{"formula": "ScAg3Zn2", "sg": "P63/mmc", "case": "W substituting for Sc, 1 in 6", "xc": "optB88-vdW", "remark": "doubtful: it includes the strain energy of another functional's geometry", "ΔE_sub [eV]": 3.6}
{"formula": "Hf5Si3", "sg": "P6_3/mcm", "case": "vanadium dopant on a Si site, 1/12 substitution", "xc": "PBEsol", "ΔE_sub [eV]": 3.1}